Task: estimate the ωB97M-V/SMD//B3LYP-D4 result for the third transition state in the aqueous cleavage of the Zr-O bond of Zr(OH)3-OZr(OH)3 (a cluster model of ZrO2) by HF2⁻ (no further explicit waters, etchant at 1 mol/L, a path on which the metal first binds the new group; at this point: H transfer).
Answer: Zr-O Wiberg bond order (bond to the leaving group) 0.32, intrinsic atomic orbital charge on the central Zr 1.80 e and intrinsic atomic orbital charge on the leaving O -0.87 e